Computed values

Y8P4Se3 (space group C2/m) by r2SCAN -> shear modulus 52.0 GPa, Young's modulus 128 GPa, Poisson ratio 0.23, density 4.85 g/cm³, hydrostatic bulk modulus 80.2 GPa, universal anisotropy index 0.58
CaTi₂IrO₈ (space group Cmmm, #65) by r2SCAN -> shear modulus 47.5 GPa, Young's modulus 132 GPa, Poisson ratio 0.39, density 5.53 g/cm³, hydrostatic bulk modulus 188 GPa, universal anisotropy index 42